Calculated properties

The (100) surface of B20 MnSi (space group P213) was studied in r²SCAN, where its E_vac − EF equals 4.38 eV.
Within PBEsol+DMFT at 600 K with a fixed double counting, FePd6 (space group C2/m) is found to have a relative DMFT spectral weight of the magnetic ions at the poorer gap edge (taken as 0 for no gap or a gap set by a wide band) of 0.00 %.
Within r²SCAN, LaCoSi (space group P4/nmm) is found to have a calculated density of 6.19 g cm⁻³, an E_hull (compound itself excluded from the hull) of -69 meV per atom, a cohesive energy of 5.08 eV/atom and a D(EF) of 0.30 per eV per atom.
CuCd4O5 (space group P-1) was studied in r2SCAN+U, where its shear modulus of elasticity equals 48 GPa and its Young modulus equals 130 GPa.
In2V2Te5 (space group P63/mmc) was studied in r2SCAN+rVV10, where its calculated density equals 6.57 g cm⁻³, its E_hull (compound itself excluded from the hull) equals 172 meV per atom, its cohesive energy equals 3.43 eV/atom and its D(EF) equals 0.57 per eV per atom.
Within r²SCAN, CsSr4YAs4 (space group P21/m) is found to have a computed Eg of 1.70 eV.
Within r²SCAN, strontium arsenate (Sr3(AsO4)2) (space group R-3m) is found to have a shear modulus of elasticity of 44 GPa and a Young modulus of 115 GPa.
Within r2SCAN+U+rVV10, Bi2NiHfO6 (space group Pc) is found to have a volume per atom of 13.1 A^3/atom.
Within r²SCAN, YCo3Si (space group P4/nmm) is found to have a computed Eg of 0.00 eV.
Within r²SCAN, Pt2Si3 (space group Pnma) is found to have an enthalpy of formation of -0.28 eV/atom.
Within r²SCAN, a (111)-oriented surface of ZrRh2Pt (space group P4/mmm) is found to have an E_vac − EF of 4.66 eV.
Within PBEsol+DMFT at 600 K with a fixed double counting, V8BC13H13Se16 (space group P3) (double counting: fixed, bands: pbesol, kelvin: 600) is found to have a relative DMFT spectral weight of the magnetic ions at the poorer gap edge (taken as 0 for no gap or a gap set by a wide band) of 0.00 %.
K2Cu4Fe2S5 (space group I4/mmm) was studied in GGA-PBEsol, where its compression modulus equals 61 GPa.
ScSbSe2 (space group R-3m) was studied in r2SCAN+rVV10, where its net magnetization equals 0.00 Bohr magnetons per atom.
Fe7V3O16 (space group Cm) was studied in r2SCAN+U, where its shear modulus of elasticity equals 71 GPa and its Young modulus equals 186 GPa.
Ni2Pd3 (space group P4/mmm) was studied in PBEsol+DMFT at 600 K with a fixed double counting, paramagnetic, where its gap in the paramagnetic DMFT spectral function equals 0.0 eV, its mass renormalisation factor within DMFT equals 1.89, its Sommerfeld coefficient γ per formula unit from DMFT equals 58.6 mJ/(mol K²), its max. local √⟨m_z²⟩ (DMFT) equals 1.08 μB and its maximum persistent local magnetic moment along one axis in the paramagnetic state (DMFT) equals 0.63 μB.